Calculated properties

| Compound | Theory | Intrinsic activation energy of the surface step, from the adsorbed reactant [eV] |
|---|---|---|
| dissociation of adsorbed CH2CH to adsorbed C2H2 and H on Sc/Si-terminated ScSi(010) (unit cell with c < a < b) | RPBE//rev-vdW-DF2 | 1.40 |